| compound | symmetry | theory | result |
|---|---|---|---|
| ZnPb5S5Se | #3 | PBEsol | mass density 7.242 g/cc; avg. NN distance rNN 2.660 Å; unit cell dimension a 4.242 Å; b 7.026 Å; unit-cell edge length c 10.43 Å; β (conventional cell) 98.47 deg |
| Hg4ZnS2Te3 | R3m | PET-OMat-S (machine-learned potential) | isotropic shear modulus μ (Hill approximation) 15.19 GPa; Young's modulus (Voigt–Reuss–Hill average) 40.37 GPa; ν_VRH 0.329; isotropic aggregate VP 2.925 km/s; transverse acoustic velocity vT in polycrystalline form 1.477 km/s; Debye temperature from elastic wave velocities 156.4 K |